Relaxed structures from a DFT study of these cases:
- an N vacancy with added 2 H near the interface of Si3N4 on Si(001)
- an N vacancy near the interface of Si3N4 on Si(001)

They can include metastable forms and reference structures, such as a clean host or a free molecule. Learned potentials proposed many of the starting structures, and made any amorphous part.

A periodic cell (H20N71Si163, charge +3), relaxed in r2SCAN:
254
Lattice="11.5491 0 0 0 11.5491 0 0.5542 0.4135 28.1478" pbc="T T T"
N 11.337 5.022 0.089
Si 6.576 8.968 0.087
N 6.501 10.656 0.052
H 0.119 5.936 0.376
N 4.125 0.211 0.518
N 4.031 3.896 0.513
Si 9.671 0.453 0.781
Si 9.881 4.537 1.029
Si 9.719 8.456 0.987
Si 2.458 3.47 1.2
Si 2.53 11.509 1.241
Si 5.645 3.794 1.267
Si 2.807 7.734 1.32
Si 5.62 11.431 1.385
Si 5.204 7.831 1.549
Si 9.942 2.345 2.232
Si 2.115 5.684 2.361
Si 9.748 6.389 2.393
Si 5.88 5.816 2.531
Si 9.624 10.206 2.477
Si 5.983 1.904 2.593
Si 2.152 9.635 2.578
Si 2.242 1.786 2.717
Si 5.71 9.695 2.91
Si 8.021 2.148 3.743
Si 0.169 6.056 3.712
Si 0.179 2.136 3.8
Si 7.861 6.054 3.795
Si 0.09 9.891 3.771
Si 3.958 5.776 3.9
Si 7.815 9.854 3.947
Si 4.129 1.927 4.061
Si 3.837 9.739 4.214
Si 0.17 4.105 5.113
Si 7.918 4.075 5.125
Si 0.153 7.932 5.145
Si 0.152 0.22 5.209
Si 7.885 0.263 5.239
Si 7.84 7.897 5.248
Si 4.034 3.926 5.306
Si 3.94 7.71 5.321
Si 3.995 0.119 5.498
Si 9.817 4.057 6.521
Si 9.798 0.175 6.612
Si 2.051 4.03 6.565
Si 6.008 4.03 6.564
Si 5.919 7.844 6.604
Si 2.01 7.852 6.613
Si 9.797 7.865 6.556
Si 2.004 0.201 6.694
Si 6.002 0.185 6.69
Si 9.803 2.151 7.919
Si 9.803 5.951 7.934
Si 5.969 2.147 7.983
Si 2.031 2.154 7.988
Si 2.045 5.934 7.956
Si 5.959 5.933 7.958
Si 2.056 9.768 7.98
Si 5.96 9.758 7.981
Si 9.796 9.768 7.959
Si 4.001 2.156 9.294
Si 7.902 2.152 9.317
Si 11.678 2.151 9.348
Si 11.702 5.934 9.333
Si 4 5.959 9.282
Si 7.88 5.951 9.31
Si 7.874 9.741 9.342
Si 4.008 9.777 9.309
Si 11.706 9.746 9.355
Si 4.009 0.189 10.595
Si 7.885 0.186 10.602
Si 11.707 0.178 10.624
Si 3.994 4.073 10.676
Si 7.877 4.07 10.711
Si 11.707 4.063 10.737
Si 4.008 7.847 10.696
Si 7.865 7.821 10.737
Si 11.718 7.817 10.743
Si 5.944 0.225 11.918
Si 2.095 0.208 11.952
Si 5.913 4.088 12.035
Si 9.793 11.675 11.966
Si 2.104 4.082 12.086
Si 9.792 4.074 12.089
Si 2.111 7.832 12.113
Si 5.913 7.832 12.095
Si 9.789 7.787 12.104
Si 2.133 2.108 13.343
Si 5.883 2.13 13.304
Si 9.798 2.062 13.266
Si 2.072 9.857 13.319
Si 5.978 9.872 13.273
Si 9.798 9.761 13.35
Si 5.882 5.916 13.55
Si 2.134 5.931 13.588
Si 9.798 5.922 13.587
Si 7.847 2.015 14.531
Si 11.72 2.034 14.592
Si 4.043 10.019 14.559
Si 7.868 9.742 14.672
Si 11.714 9.787 14.707
Si 4.019 2.193 14.767
Si 7.809 5.848 14.914
Si 11.76 5.935 14.975
Si 4.022 5.927 15.092
Si 7.853 11.714 15.933
Si 4.138 8.213 15.957
Si 11.647 11.733 16.015
Si 4.02 0.284 16.102
Si 7.85 3.744 16.072
Si 11.689 3.81 16.091
Si 7.785 7.867 16.139
Si 11.86 7.984 16.235
Si 3.981 3.811 16.535
H 9.633 9.801 17.161
Si 9.694 0.686 17.286
Si 9.773 3.152 17.278
Si 9.764 8.306 17.285
Si 2.009 0.262 17.371
Si 5.925 8.522 17.449
Si 2.384 8.689 17.379
Si 6.019 11.68 17.375
Si 6.14 3.203 17.615
Si 1.797 3.341 17.699
N 6.066 10.118 18.193
N 2.166 10.272 18.251
N 6.251 1.537 18.45
N 1.63 1.674 18.471
N 2.792 7.469 18.588
H 6.388 6.612 18.742
N 5.69 7.353 18.734
N 9.764 3.982 18.897
N 1.305 4.556 18.943
H 11.582 7.263 18.94
H 6.84 10.089 18.869
N 6.59 4.298 18.957
Si 4.213 6.834 19.384
N 11.197 9.905 19.446
Si 9.975 11.157 19.389
N 3.995 5.103 19.457
Si 1.363 7.415 19.556
Si 9.89 8.704 19.585
Si 8.177 4.05 19.672
Si 11.3 4.259 19.737
Si 1.308 10.191 19.76
Si 0.809 1.408 20.02
N 8.812 10.064 20.114
Si 6.355 1.648 20.191
Si 5.307 4.22 20.178
Si 2.435 4.973 20.217
N 10.73 0.827 20.288
H 10.101 1.607 20.448
N 7.713 2.629 20.648
N 1.68 8.805 20.591
N 4.954 2.61 20.69
N 0.469 2.941 20.663
N 1.741 6.403 20.841
H 4.093 9.928 20.801
N 1.731 11.618 20.779
H 6.26 8.612 20.947
N 9.366 7.748 20.98
N 8.355 5.042 21.097
N 4.213 7.186 21.189
N 10.929 5.066 21.275
N 5.992 0.481 21.462
Si 2.65 7.781 21.514
H 6.554 5.636 21.553
Si 8.43 9.193 21.566
N 5.764 5.004 21.664
Si 9.569 6.139 21.669
N 6.708 9.129 21.704
N 3.057 4.488 21.816
N 4.062 10.172 21.794
Si 11.123 3.465 21.995
Si 8.201 3.589 22.008
Si 2.95 11.5 21.999
Si 4.764 1.613 22.09
Si 4.347 5.747 22.192
Si 5.77 10.467 22.216
H 11.601 8.547 22.324
N 9.692 2.756 22.393
H 11.059 11.642 22.76
Si 2.037 4.116 23.052
N 11.334 7.901 23.061
N 2.45 8.055 23.128
N 0.686 3.159 23.25
N 9.019 9.525 23.214
N 9.284 6.397 23.416
N 5.332 1.945 23.747
N 7.922 3.808 23.739
N 8.201 0.91 23.821
Si 9.83 8.06 23.828
N 10.947 11.523 23.77
Si 9.017 2.412 23.919
N 4.289 5.896 23.936
Si 1.135 7.381 23.891
N 6.043 10.752 23.944
N 2.345 10.887 23.954
N 1.506 5.648 24.062
H 4.588 7.908 24.117
Si 9.244 11.059 24.148
Si 6.557 0.811 24.376
N 3.022 3.569 24.415
Si 2.763 9.107 24.409
Si 8.401 5.325 24.495
H 3.052 11.431 24.476
H 0.787 5.196 24.716
N 4.393 8.705 24.711
Si 0.794 11.544 24.781
Si 11.821 2.718 24.852
H 2.38 2.921 24.895
N 7.073 6.313 24.914
Si 4.524 2.742 25.05
Si 3.005 5.331 24.959
N 10.171 2.498 25.122
Si 5.57 5.609 25.061
N 1.429 8.309 25.34
Si 5.617 9.723 25.28
N 1.29 1.529 25.481
N 10.115 8.386 25.548
N 5.189 4.116 25.791
N 8.821 10.835 25.821
N 11.923 4.104 25.877
N 9.097 4.892 26.039
N 6.535 0.996 26.111
N 11.946 10.668 26.12
N 3.872 1.693 26.241
Si 10.264 3.733 26.307
N 6.994 8.844 26.261
Si 11.675 8.989 26.272
Si 8.832 9.23 26.356
N 4.673 10.56 26.414
Si 6.791 7.094 26.477
N 2.808 5.394 26.618
N 5.229 6.471 26.595
Si 7.983 0.397 26.989
Si 5.012 0.594 26.964
Si 2.283 1.706 26.984
H 4.143 9.962 27.04
Si 1.368 4.561 27.21
Si 4.477 5.048 27.16
H 10.331 3.23 27.67
Si 8.557 5.092 27.723
N 7.813 6.612 27.712
Si 11.972 11.052 27.826
N 9.011 1.342 27.853
N 2.055 3.175 27.921
H 2.992 8.335 28.03
N 11.599 9.233 28.014
N 2.011 11.87 27.982
H 7.684 3 28.076
N 7.349 3.968 28.143
H 8.401 7.331 28.118
N 8.85 9.034 28.062

A periodic cell (H20N71Si163, charge +2, net moment 1 μB), relaxed in r2SCAN:
254
Lattice="11.5491 0 0 0 11.5491 0 0.5542 0.4135 28.1478" pbc="T T T"
N 6.869 3.519 0.025
N 11.409 5.01 0.093
Si 6.575 8.944 0.056
N 6.565 10.635 0.125
H 0.108 5.977 0.268
N 4.047 3.937 0.478
N 4.164 0.207 0.578
Si 9.726 0.444 0.804
Si 9.934 4.534 0.976
Si 9.726 8.457 0.979
Si 2.488 3.456 1.151
Si 5.656 3.794 1.218
Si 2.554 11.515 1.245
Si 2.813 7.726 1.325
Si 5.655 11.409 1.421
Si 5.211 7.827 1.546
Si 9.972 2.358 2.229
Si 2.126 5.666 2.347
Si 9.768 6.375 2.375
Si 5.89 5.805 2.511
Si 9.633 10.194 2.495
Si 5.998 1.915 2.584
Si 2.16 9.63 2.584
Si 2.27 1.804 2.713
Si 5.718 9.667 2.936
Si 8.039 2.16 3.73
Si 0.183 6.05 3.698
Si 0.206 2.145 3.794
Si 7.875 6.05 3.772
Si 0.097 9.885 3.771
Si 3.967 5.769 3.886
Si 7.822 9.852 3.958
Si 4.149 1.931 4.058
Si 3.837 9.739 4.221
Si 0.178 4.111 5.115
Si 7.926 4.081 5.118
Si 0.16 7.925 5.143
Si 0.161 0.225 5.2
Si 7.891 0.274 5.231
Si 7.85 7.887 5.244
Si 4.041 3.928 5.305
Si 3.949 7.696 5.318
Si 4.001 0.121 5.498
Si 9.824 4.062 6.516
Si 9.804 0.184 6.601
Si 2.058 4.036 6.565
Si 6.017 4.036 6.558
Si 5.926 7.845 6.597
Si 2.014 7.856 6.609
Si 9.803 7.866 6.552
Si 2.007 0.208 6.689
Si 6.008 0.191 6.683
Si 9.803 2.155 7.913
Si 9.803 5.955 7.931
Si 9.798 9.776 7.949
Si 2.03 2.158 7.985
Si 5.966 2.151 7.975
Si 2.048 5.939 7.957
Si 5.956 5.935 7.954
Si 2.059 9.775 7.973
Si 5.962 9.762 7.971
Si 3.999 2.165 9.287
Si 7.899 2.159 9.306
Si 11.674 2.159 9.343
Si 11.699 5.945 9.33
Si 4 5.969 9.281
Si 7.878 5.96 9.301
Si 7.874 9.748 9.331
Si 4.009 9.783 9.3
Si 11.702 9.754 9.347
Si 4.003 0.196 10.585
Si 7.875 0.193 10.589
Si 11.7 0.187 10.618
Si 3.987 4.079 10.67
Si 7.866 4.074 10.696
Si 11.701 4.071 10.729
Si 7.857 7.83 10.724
Si 11.712 7.83 10.739
Si 4.003 7.859 10.691
Si 2.088 0.22 11.944
Si 5.936 0.236 11.909
Si 5.907 4.098 12.026
Si 9.777 11.686 11.955
Si 2.096 4.094 12.079
Si 9.777 4.086 12.075
Si 2.105 7.843 12.108
Si 5.908 7.841 12.088
Si 9.775 7.796 12.095
Si 2.121 2.121 13.334
Si 5.869 2.14 13.294
Si 9.774 2.076 13.251
Si 9.771 9.773 13.336
Si 2.061 9.87 13.309
Si 5.972 9.883 13.262
Si 5.871 5.923 13.539
Si 2.122 5.943 13.581
Si 9.775 5.931 13.574
Si 7.828 2.031 14.533
Si 4.038 10.03 14.548
Si 11.697 2.055 14.572
Si 7.847 9.757 14.681
Si 11.688 9.8 14.682
Si 4.006 2.218 14.761
Si 7.789 5.854 14.914
Si 11.738 5.946 14.956
Si 4.014 5.929 15.084
Si 4.139 8.214 15.931
Si 7.841 11.735 15.94
Si 11.6 11.749 15.98
Si 4.02 0.302 16.08
Si 7.812 3.752 16.082
Si 11.657 3.827 16.074
Si 7.763 7.874 16.139
Si 11.825 8 16.204
Si 3.966 3.827 16.544
H 9.593 9.821 17.117
Si 1.979 0.268 17.3
Si 9.68 0.72 17.3
Si 9.743 3.183 17.282
Si 9.737 8.333 17.281
Si 2.369 8.677 17.323
Si 6.007 11.711 17.399
Si 5.897 8.529 17.46
Si 6.114 3.205 17.656
Si 1.769 3.378 17.678
N 6.054 10.133 18.166
N 2.147 10.268 18.16
N 1.605 1.675 18.405
N 6.231 1.549 18.475
N 2.748 7.471 18.526
N 5.64 7.382 18.744
H 6.334 6.638 18.781
H 11.547 7.277 18.839
N 9.722 3.998 18.886
N 1.27 4.572 18.901
H 6.753 10.103 18.915
N 6.544 4.313 18.972
N 3.94 5.133 19.416
Si 4.15 6.861 19.395
N 11.185 9.919 19.361
Si 9.976 11.179 19.411
Si 1.317 7.401 19.485
Si 9.873 8.721 19.589
Si 8.129 4.068 19.686
Si 11.269 4.268 19.731
Si 1.297 10.146 19.668
Si 0.795 1.431 19.963
N 8.832 10.088 20.137
H 2.759 11.817 20.124
Si 5.221 4.244 20.194
Si 2.393 4.961 20.24
Si 6.287 1.674 20.267
N 10.785 0.78 20.353
N 1.63 8.789 20.536
N 4.864 2.616 20.638
N 0.498 2.953 20.605
N 1.877 11.632 20.62
H 10.194 1.516 20.741
N 7.686 2.644 20.667
N 1.63 6.385 20.768
H 6.274 8.765 20.915
N 9.363 7.759 20.969
N 8.358 5.056 21.1
N 4.09 7.209 21.177
N 10.932 5.059 21.263
N 5.904 0.557 21.517
Si 2.479 7.699 21.517
H 6.53 5.621 21.583
Si 8.442 9.21 21.598
N 5.699 5.042 21.661
Si 9.593 6.145 21.673
N 6.732 9.201 21.717
N 3.021 4.559 21.819
H 4.123 9.081 21.943
Si 11.29 3.49 22.029
Si 8.3 3.577 21.985
N 4.166 10.094 21.952
Si 4.411 1.681 22.1
Si 4.265 5.766 22.211
N 9.803 2.767 22.34
Si 5.808 10.557 22.253
Si 3.037 11.281 22.388
H 11.584 8.796 22.535
Si 2.651 3.196 22.799
H 11.059 11.562 22.794
N 11.312 7.976 23.065
N 2.404 8.076 23.116
N 0.909 3.022 23.161
N 9.004 9.526 23.246
N 9.298 6.398 23.417
H 6.026 2.841 23.54
N 7.981 3.766 23.702
N 5.42 2.052 23.829
N 10.938 11.498 23.805
N 8.249 0.925 23.851
Si 9.144 2.39 23.876
N 4.226 5.971 23.934
Si 1.096 7.429 23.947
Si 9.826 8.061 23.852
N 2.18 10.799 23.852
N 6.094 10.791 24.007
N 1.348 5.793 24.108
Si 9.271 11.056 24.184
H 4.465 7.863 24.293
N 3.075 3.569 24.422
Si 2.701 9.184 24.379
Si 6.63 0.808 24.464
Si 8.403 5.304 24.479
H 0.598 5.28 24.566
N 4.332 8.771 24.733
Si 0.509 2.75 24.793
Si 2.823 5.246 24.772
Si 0.838 11.527 24.776
N 7.058 6.278 24.896
N 10.338 2.512 25.014
Si 5.498 5.655 25.037
Si 4.42 2.832 25.157
Si 5.589 9.737 25.297
N 1.424 8.403 25.356
N 1.33 1.475 25.517
N 10.114 8.377 25.573
N 5.256 4.149 25.818
N 11.985 4.07 25.888
N 8.838 10.827 25.86
N 9.133 4.846 25.998
N 11.919 10.699 26.147
N 6.597 0.996 26.189
Si 10.344 3.696 26.223
N 3.933 1.701 26.324
N 7.008 8.828 26.285
Si 11.678 9.022 26.279
Si 8.838 9.214 26.368
N 2.825 5.37 26.513
Si 6.802 7.065 26.456
N 4.767 10.564 26.514
N 5.217 6.531 26.589
Si 5.058 0.609 27.011
Si 2.305 1.701 26.951
H 4.075 10.013 27.007
Si 8.027 11.926 27.039
Si 4.452 5.09 27.1
Si 1.433 4.569 27.162
H 10.293 3.223 27.605
Si 8.606 5.054 27.671
N 7.834 6.565 27.685
Si 12.007 11.063 27.83
N 9.055 1.324 27.902
N 2.081 3.174 27.93
H 2.989 8.327 28.042
N 11.612 9.241 28.038
N 2.042 11.875 28.004
H 7.756 2.962 28.121
H 8.415 7.29 28.092
N 8.854 8.999 28.077

A periodic cell (H20N71Si163, charge +2, net moment 1 μB), relaxed in r2SCAN:
254
Lattice="11.5491 0 0 0 11.5491 0 0.5542 0.4135 28.1478" pbc="T T T"
N 6.864 3.514 0.021
N 11.4 5.018 0.081
Si 6.569 8.935 0.061
N 6.562 10.625 0.133
H 0.081 5.992 0.237
N 4.038 3.92 0.478
N 4.156 0.176 0.591
Si 9.713 0.433 0.808
Si 9.932 4.528 0.971
Si 9.713 8.444 0.994
Si 2.477 3.451 1.154
Si 5.647 3.782 1.211
Si 2.808 7.72 1.329
Si 2.547 11.505 1.256
Si 5.65 11.393 1.424
Si 5.205 7.818 1.549
Si 9.971 2.351 2.228
Si 2.119 5.66 2.347
Si 9.76 6.362 2.381
Si 5.883 5.793 2.508
Si 9.623 10.185 2.506
Si 5.996 1.905 2.581
Si 2.153 9.621 2.594
Si 2.269 1.8 2.719
Si 5.716 9.654 2.942
Si 8.036 2.155 3.728
Si 0.179 6.045 3.699
Si 0.204 2.14 3.794
Si 7.867 6.041 3.773
Si 0.09 9.88 3.776
Si 3.962 5.763 3.885
Si 7.815 9.847 3.969
Si 4.15 1.928 4.058
Si 3.833 9.735 4.225
Si 0.177 4.106 5.115
Si 7.923 4.074 5.119
Si 0.158 7.919 5.144
Si 0.159 0.222 5.202
Si 7.889 0.272 5.234
Si 7.849 7.878 5.246
Si 4.041 3.924 5.306
Si 3.951 7.69 5.317
Si 4.001 0.119 5.5
Si 9.822 4.06 6.515
Si 9.803 0.183 6.603
Si 2.058 4.034 6.563
Si 6.016 4.034 6.558
Si 5.925 7.843 6.598
Si 2.015 7.855 6.605
Si 9.802 7.863 6.553
Si 2.007 0.208 6.689
Si 6.007 0.191 6.686
Si 9.805 2.155 7.914
Si 9.805 5.953 7.931
Si 9.8 9.775 7.947
Si 2.032 2.158 7.984
Si 5.968 2.152 7.977
Si 2.052 5.938 7.953
Si 5.959 5.934 7.954
Si 2.063 9.774 7.969
Si 5.965 9.761 7.97
Si 4.001 2.167 9.287
Si 7.902 2.162 9.306
Si 11.677 2.162 9.342
Si 11.704 5.948 9.325
Si 4.003 5.971 9.278
Si 7.881 5.962 9.3
Si 7.877 9.75 9.329
Si 4.012 9.784 9.298
Si 11.708 9.755 9.342
Si 4.008 0.198 10.583
Si 7.881 0.196 10.587
Si 11.709 0.187 10.613
Si 3.991 4.083 10.667
Si 7.872 4.079 10.695
Si 11.709 4.075 10.725
Si 7.864 7.833 10.723
Si 11.72 7.832 10.734
Si 4.008 7.861 10.688
Si 2.094 0.225 11.941
Si 5.942 0.239 11.905
Si 9.787 11.688 11.948
Si 5.912 4.104 12.022
Si 2.102 4.101 12.077
Si 9.787 4.095 12.069
Si 2.111 7.849 12.105
Si 5.913 7.847 12.084
Si 9.785 7.803 12.091
Si 9.795 2.081 13.237
Si 2.132 2.127 13.331
Si 5.88 2.146 13.288
Si 9.782 9.778 13.334
Si 2.068 9.876 13.307
Si 5.979 9.888 13.259
Si 5.879 5.93 13.536
Si 9.787 5.94 13.57
Si 2.13 5.95 13.579
Si 7.849 2.036 14.508
Si 4.045 10.037 14.544
Si 11.71 2.062 14.569
Si 7.856 9.759 14.674
Si 11.698 9.809 14.683
Si 4.019 2.225 14.756
Si 7.8 5.866 14.905
Si 11.747 5.957 14.956
Si 4.023 5.947 15.081
Si 4.137 8.23 15.939
Si 7.862 11.746 15.917
Si 11.622 11.76 15.984
Si 4.031 0.309 16.074
Si 7.849 3.757 16.053
Si 11.669 3.836 16.071
Si 7.765 7.88 16.141
Si 11.829 8.011 16.206
Si 3.983 3.845 16.531
H 9.594 9.825 17.117
Si 2 0.28 17.31
Si 9.694 0.721 17.289
Si 9.761 3.182 17.283
Si 9.74 8.337 17.28
Si 2.363 8.702 17.328
Si 6.031 11.728 17.369
Si 5.903 8.557 17.455
Si 6.154 3.229 17.615
Si 1.783 3.395 17.672
N 6.085 10.162 18.15
N 2.158 10.286 18.178
N 1.654 1.696 18.417
N 6.249 1.562 18.459
N 2.74 7.513 18.542
H 6.357 6.733 18.847
N 5.638 7.448 18.77
N 9.737 3.993 18.891
N 6.609 4.383 18.899
N 1.283 4.582 18.903
H 11.548 7.293 18.859
H 6.817 10.13 18.869
N 3.946 5.194 19.379
Si 4.144 6.923 19.406
N 11.197 9.914 19.356
Si 9.988 11.174 19.391
Si 1.314 7.431 19.51
Si 9.883 8.72 19.588
Si 8.151 4.095 19.681
Si 11.283 4.272 19.739
Si 1.303 10.16 19.689
H 4.082 2.384 19.836
Si 0.801 1.432 19.96
Si 5.286 4.367 20.081
N 8.842 10.092 20.124
Si 6.271 1.69 20.242
Si 2.404 4.988 20.227
H 2.764 11.789 20.178
N 10.785 0.787 20.323
N 4.832 2.71 20.446
N 0.498 2.951 20.6
N 1.631 8.805 20.571
N 1.856 11.64 20.631
H 10.195 1.514 20.729
N 7.612 2.691 20.672
N 1.633 6.396 20.778
H 6.299 8.869 20.83
N 9.368 7.765 20.968
N 8.365 5.065 21.102
N 4.084 7.21 21.194
N 10.937 5.054 21.272
N 5.779 0.608 21.506
Si 2.477 7.704 21.549
N 5.709 5.051 21.598
H 6.558 5.608 21.596
Si 8.451 9.225 21.594
Si 9.603 6.151 21.683
N 6.736 9.258 21.667
N 3.031 4.529 21.784
Si 11.274 3.468 22.026
Si 8.271 3.592 22.001
H 4.144 9.052 21.99
N 4.158 10.066 21.993
Si 4.274 5.743 22.199
N 9.776 2.744 22.31
Si 5.794 10.565 22.271
Si 4.426 1.591 22.373
Si 3.037 11.229 22.507
H 11.607 8.81 22.58
Si 2.648 3.193 22.794
H 11.057 11.544 22.82
N 0.909 2.989 23.145
N 11.318 7.978 23.082
N 2.405 8.051 23.153
N 9 9.527 23.244
N 9.303 6.41 23.419
N 8.011 3.791 23.707
N 10.923 11.484 23.829
N 8.223 0.932 23.856
N 5.3 1.908 23.887
Si 9.127 2.39 23.867
N 4.244 5.934 23.918
Si 9.825 8.069 23.858
N 2.157 10.739 23.923
Si 1.088 7.398 23.968
N 6.134 10.763 24.002
N 1.356 5.762 24.092
Si 9.241 11.065 24.192
H 4.483 7.849 24.311
N 3.071 3.542 24.412
Si 2.695 9.132 24.442
Si 6.575 0.843 24.459
Si 8.413 5.311 24.485
H 0.615 5.241 24.558
Si 0.514 2.732 24.789
Si 2.834 5.215 24.764
N 4.338 8.748 24.766
Si 0.816 11.506 24.813
N 7.061 6.276 24.894
N 10.338 2.515 24.992
Si 5.513 5.616 25.031
Si 4.44 2.786 25.128
Si 5.597 9.739 25.297
N 1.41 8.35 25.397
N 1.318 1.457 25.534
N 10.102 8.372 25.583
N 5.252 4.12 25.81
N 11.987 4.057 25.88
N 8.822 10.823 25.867
N 9.143 4.853 26.003
N 6.583 0.998 26.199
Si 10.344 3.69 26.212
N 11.903 10.671 26.176
N 7 8.82 26.298
Si 11.665 8.995 26.306
N 3.917 1.739 26.386
Si 8.828 9.212 26.376
N 2.826 5.344 26.504
Si 6.792 7.054 26.455
N 4.756 10.578 26.497
N 5.217 6.5 26.583
Si 5.04 0.621 27.016
Si 2.294 1.703 26.975
H 4.076 10.02 26.996
Si 8.008 11.925 27.039
Si 4.453 5.055 27.087
Si 1.426 4.566 27.159
H 10.288 3.213 27.593
Si 8.603 5.05 27.671
N 7.826 6.559 27.688
N 9.046 1.313 27.906
Si 11.999 11.044 27.854
N 2.045 3.176 27.955
H 2.983 8.324 28.046
N 2.025 11.87 28.025
H 7.746 2.957 28.109
H 8.412 7.285 28.085
N 8.849 8.991 28.086
N 11.609 9.216 28.065
